compound; system; functional; remark; oxygen-17 quadrupolar coupling C_Q [MHz]; asymmetry parameter η of the electric field gradient tensor
amorphous InGaZnO4; O atom (bonded to 2 In and 1 Ga at 1.81 to 2.29 Å), defect-free, quenched sample 3; r²SCAN; "such values missed their lab check; a learned potential made the glass"; 4.42; 0.48